According to MACE-MPA-0 (machine-learned potential), orthorhombic SrCuZn2In (#44) has a Hill shear modulus of 21.65 GPa, an E_Hill of 56.35 GPa, a polycrystalline Poisson's ratio ν (Hill average) of 0.301, a longitudinal sound velocity vl (polycrystalline) of 3.556 km s⁻¹, a transverse sound velocity vt of the polycrystalline aggregate of 1.897 km s⁻¹ and a Debye temperature from elastic constants of 225.5 K.